Task: estimate the HSE06 hybrid DFT result for a (001)-oriented Sc4BBi2 surface in I4/mmm, No. 139 (15.0 Å slab).
Answer: density of states within about 0.2 eV of the Fermi level 0.634 states/eV per atom

Task: estimate the DFT (PBEsol) result for the (110) surface of manganese cobalt oxide MnCoO4 in Imma, No. 74 (4.0 Å slab).
Answer: density of states within about 0.2 eV of the Fermi level 0.401 states/eV per atom, spin polarisation near the Fermi level 89.71 % and largest spin moment on one atom 1.626 μB

Q: What does EV93 give for the (100) surface of Ba-Sc-Sn compound BaScSn in P4/nmm, No. 129 (12.4 Å slab)?
A: The density of states within about 0.2 eV of the Fermi level is 1.329 states/eV per atom.

Task: estimate the r2SCAN meta-GGA result for the (110) surface of Sr2AgZn in P4/mmm (8.2 Å film) (remark: doubtful).
Answer: density of states within about 0.2 eV of the Fermi level 0.765 states/eV per atom

Task: estimate the r2SCAN meta-GGA result for a film with its surfaces parallel to the (001) planes of Ir-Ni compound Ir2Ni (~12 Å thick ({110} of the parent cubic lattice), outermost Ir replaced by Cu).
Answer: density of states within about 0.2 eV of the Fermi level 1.190 states/eV per atom

Q: What does SOGGA give for the (100) surface of Sr3Ga4 in Immm (10.7 Å film)?
A: The density of states within about 0.2 eV of the Fermi level is 0.767 states/eV per atom.

Task: estimate the r2SCAN meta-GGA result for a (0001) film of Ca (about 13 Å thick, with Cd for the outermost Ca).
Answer: density of states within about 0.2 eV of the Fermi level 0.886 states/eV per atom

Q: What does DFT (PBEsol) give for the (10-11) surface of Mg-Ni-In compound MgNi2In4 in R-3m, No. 166 (11.1 Å slab)?
A: The density of states within about 0.2 eV of the Fermi level is 0.559 states/eV per atom.

Task: estimate the HSE06 hybrid DFT result for the (010) surface of Sr-Mg-In compound SrMg5In2 in Immm, No. 71 (8.7 Å slab) (remark: doubtful).
Answer: density of states within about 0.2 eV of the Fermi level 0.423 states/eV per atom

Task: estimate the r2SCAN meta-GGA result for the iridium palladium silicide IrPdSi2 in P21/m, No. 11.
Answer: density of states within about 0.2 eV of the Fermi level 0.215 states/eV per atom

Q: What does r2SCAN meta-GGA give for the (11-20) surface of PtNi3Al6 in P3m1 (4.1 Å film)?
A: The density of states within about 0.2 eV of the Fermi level is 0.699 states/eV per atom.

Q: What does HSE06 hybrid DFT give for the (110) surface of TiNbRu2 in P4/mmm (10.8 Å film) (remark: doubtful)?
A: The density of states within about 0.2 eV of the Fermi level is 0.416 states/eV per atom.

Task: estimate the HISS result for the strontium cobalt antimonide SrCo2Sb2 in I4/mmm, No. 139.
Answer: density of states within about 0.2 eV of the Fermi level 0.297 states/eV per atom, spin polarisation near the Fermi level -34.95 % and largest spin moment on one atom 1.844 μB

Task: estimate the DFT-LDA result for the ruthenium sulfide RuS in P4/nmm, No. 129.
Answer: density of states within about 0.2 eV of the Fermi level 0.330 states/eV per atom and mean Fermi velocity 4.755 10⁵ m/s

Task: estimate the DFT (PBEsol) result for the (100) surface of Pd-Au-Bi compound Pd4Au4Bi in I4/mmm, No. 139 (8.7 Å slab).
Answer: density of states within about 0.2 eV of the Fermi level 0.532 states/eV per atom

Q: What does HSE06 hybrid DFT give for the (001) surface of Ba-Ir-In compound BaIr4In6 in I-42m, No. 121 (9.9 Å slab)?
A: The density of states within about 0.2 eV of the Fermi level is 0.517 states/eV per atom.

Q: What does DFT (PBEsol) give for the (100) surface of Ti-Pd-Ag compound Ti2Pd2Ag in P4/mbm, No. 127 (14.8 Å slab)?
A: The density of states within about 0.2 eV of the Fermi level is 1.139 states/eV per atom.

Q: What does HSE06 hybrid DFT give for hexagonal HfB2?
A: The density of states within about 0.2 eV of the Fermi level is 0.088 states/eV per atom.

Task: estimate the DFT-LDA result for the (110) surface of Zr-Cu-Ga compound ZrCu2Ga in Fm-3m, No. 225 (4.3 Å slab).
Answer: density of states within about 0.2 eV of the Fermi level 0.795 states/eV per atom

Q: What does r²SCAN+SOC give for the (110) surface of Sr-Au-Ag compound SrAuAg in Pnma, No. 62 (7.9 Å slab)?
A: The density of states within about 0.2 eV of the Fermi level is 0.404 states/eV per atom.

Q: What does DFT (PBEsol) give for the (11-20) surface of Fe-Co-Pd compound FeCo6Pd in P3m1, No. 156 (5.0 Å slab)?
A: The density of states within about 0.2 eV of the Fermi level is 1.160 states/eV per atom, the spin polarisation near the Fermi level is -66.86 % and the largest spin moment on one atom is 2.864 μB.

Q: What does DFT-LDA give for the (10-10) surface of Y3Sb2S in P-3m1 (14.4 Å film) (remark: doubtful)?
A: The density of states within about 0.2 eV of the Fermi level is 0.472 states/eV per atom.

Task: estimate the r²SCAN+D3(BJ)-ATM result for the Ag-Cu compound Ag5Cu3 in C2/m, No. 12.
Answer: density of states within about 0.2 eV of the Fermi level 0.262 states/eV per atom

Q: What does DFT (PBEsol) give for the praseodymium manganese germanide PrMnGe in P4/nmm, No. 129?
A: The density of states within about 0.2 eV of the Fermi level is 2.359 states/eV per atom, the spin polarisation near the Fermi level is 63.60 % and the largest spin moment on one atom is 2.014 μB.

Task: estimate the r²SCAN+rVV10 result for the (10-10) surface of Co-In-Bi compound CoIn6Bi2 in P-62m, No. 189 (13.8 Å slab).
Answer: density of states within about 0.2 eV of the Fermi level 0.538 states/eV per atom

Task: estimate the r2SCAN meta-GGA result for the (10-10) surface of Y2ZrZn3 in P-3m1 (12.6 Å film).
Answer: density of states within about 0.2 eV of the Fermi level 0.937 states/eV per atom

Q: What does DFT (PBEsol) give for a (100)-oriented Ga3NAsSb surface in Imm2, No. 44 (5.6 Å slab)?
A: The density of states within about 0.2 eV of the Fermi level is 0.246 states/eV per atom.

Task: estimate the r2SCAN meta-GGA result for the (001) surface of platinum copper antimonide Pt6Cu5Sb in Immm, No. 71 (11.9 Å slab).
Answer: density of states within about 0.2 eV of the Fermi level 0.429 states/eV per atom

Q: What does HSEsol give for the (100) surface of ScCo4Sb2 in P42/mnm (7.3 Å film)?
A: The density of states within about 0.2 eV of the Fermi level is 0.202 states/eV per atom, the spin polarisation near the Fermi level is -1.32 % and the largest spin moment on one atom is 2.089 μB.

Q: What does DFT (PBEsol) give for the (110) surface of iridium platinum germanide IrPtGe4 in I41/amd, No. 141 (8.4 Å slab) (remark: doubtful)?
A: The density of states within about 0.2 eV of the Fermi level is 0.444 states/eV per atom.

Q: What does WC give for the (110) surface of titanium vanadium oxide TiVO4 in C2221, No. 20 (13.8 Å slab)?
A: The density of states within about 0.2 eV of the Fermi level is 0.291 states/eV per atom, the spin polarisation near the Fermi level is 92.22 % and the largest spin moment on one atom is 1.338 μB.

Q: What does BEEF-vdW give for the (10-11) surface of Fe-Co compound Fe2Co3 in R-3m, No. 166 (4.2 Å slab) (remark: not the ground state)?
A: The density of states within about 0.2 eV of the Fermi level is 1.005 states/eV per atom, the spin polarisation near the Fermi level is -70.29 % and the largest spin moment on one atom is 2.778 μB.